DFT results

Within rev-vdW-DF2 with HSE06 band edges, interstitial N in CuAu-ordered GaAlAs2 in P-4m2 (an ordered alloy, with the pure elements as reservoirs) (remark: a lower state may be missing; not checked against measurements) is found to have a defect formation enthalpy with the Fermi energy at midgap of 1.66 eV and a most stable charge state with the Fermi level at midgap of -1 e.
Arsenic substituting for tantalum in B-tantala in C2/c, no. 15 (μ_i = μ_i(pure element) for every species) was studied in rev-vdW-DF2 with HSE06 band edges (remark: not checked against measurements), where its defect formation enthalpy with the Fermi energy at midgap equals 6.88 eV and its most stable charge state with the Fermi level at midgap equals 0.00 e.
Arsenic substituting for nitrogen in α-gallium nitride (μ_i = μ_i(pure element) for every species) was studied in rev-vdW-DF2 with HSE06 band edges (remark: not converged with the cell's size; not checked against measurements), where its defect formation enthalpy with the Fermi energy at midgap equals 3.77 eV and its most stable charge state with the Fermi level at midgap equals 0.00 e.
The nickel interstitial in wurtzite aluminum nitride (μ_i = μ_i(pure element) for every species) was studied in hybrid DFT (HSE06) (remark: a lower state may be missing; a hybrid suits this metal reservoir poorly; not checked against measurements), where its defect formation enthalpy with the Fermi energy at midgap equals 4.64 eV, its most stable charge state with the Fermi level at midgap equals 1 e, its formation energy (charge +2, Fermi level at VBM) equals -0.03 eV, its formation energy (charge +1, Fermi level at VBM) equals 1.84 eV, its formation energy (charge 0, Fermi level at VBM) equals 4.88 eV and its formation energy (charge -2, Fermi level at VBM) equals 15.95 eV.
Within hybrid DFT (HSE06), interstitial Mn in beta-Si3N4 in P63/m (with the pure elements as reservoirs) (remark: a lower state may be missing; a hybrid suits this metal reservoir poorly; not checked against measurements) is found to have a defect formation enthalpy with the Fermi energy at midgap of 2.85 eV, a most stable charge state with the Fermi level at midgap of 1 e, a formation energy (charge +2, Fermi level at VBM) of -2.84 eV, a formation energy (charge +1, Fermi level at VBM) of -0.04 eV, a formation energy (charge 0, Fermi level at VBM) of 4.58 eV and a formation energy (charge -2, Fermi level at VBM) of 14.60 eV.
Indium substituting for zinc in zinc-blende ZnSe (μ_i = μ_i(pure element) for every species) was studied in r²SCAN with HSE06 band edges (remark: not checked against measurements), where its defect formation enthalpy with the Fermi energy at midgap equals 0.43 eV and its most stable charge state with the Fermi level at midgap equals 1 e.
Sodium substituting for cadmium in hawleyite (cadmium sulphide) (μ_i = μ_i(pure element) for every species) was studied in r²SCAN with HSE06 band edges (remark: not checked against measurements), where its defect formation enthalpy with the Fermi energy at midgap equals 0.33 eV and its most stable charge state with the Fermi level at midgap equals -1 e.
Niobium substituting for germanium in zinc-blende Ge0.5Si0.5 (μ_i = μ_i(pure element) for every species) was studied in r²SCAN with HSE06 band edges (remark: not checked against measurements), where its defect formation enthalpy with the Fermi energy at midgap equals 2.86 eV and its most stable charge state with the Fermi level at midgap equals -1 e.
Within r²SCAN with HSE06 band edges, the cobalt interstitial in anosovite-type tantalum(V) nitride (μ_i = μ_i(pure element) for every species) (remark: a lower state may be missing; not checked against measurements) is found to have a defect formation enthalpy with the Fermi energy at midgap of 0.23 eV and a most stable charge state with the Fermi level at midgap of 1 e.
Magnesium substituting for silicon in 4H-silicon carbide in P63mc, no. 186 (Wyckoff 2a site with 4 C neighbours, mean distance 1.88 Å, chemical potentials set to the elemental phases) was studied in hybrid DFT (HSE06) (remark: a lower state may be missing; not checked against measurements), where its defect formation enthalpy with the Fermi energy at midgap equals 3.74 eV, its most stable charge state with the Fermi level at midgap equals -2 e, its formation energy (charge 0, Fermi level at VBM) equals 4.98 eV, its formation energy (charge -1, Fermi level at VBM) equals 5.68 eV and its formation energy (charge -2, Fermi level at VBM) equals 6.88 eV.
Within r²SCAN with HSE06 band edges, the argon interstitial in ordered In0.125Al0.875N in Cm, no. 8 (ordered alloy, chemical potentials referenced to the elemental phases) (remark: a lower state may be missing; not checked against measurements) is found to have a defect formation enthalpy with the Fermi energy at midgap of 9.53 eV and a most stable charge state with the Fermi level at midgap of 0.00 e.
Within hybrid DFT (HSE06), the chlorine interstitial in B3 aluminum phosphide (μ_i = μ_i(pure element) for every species) (remark: a lower state may be missing; not checked against measurements) is found to have a defect formation enthalpy with the Fermi energy at midgap of 1.83 eV, a most stable charge state with the Fermi level at midgap of 1 e, a formation energy (charge +1, Fermi level at VBM) of 0.69 eV and a formation energy (charge -1, Fermi level at VBM) of 3.70 eV.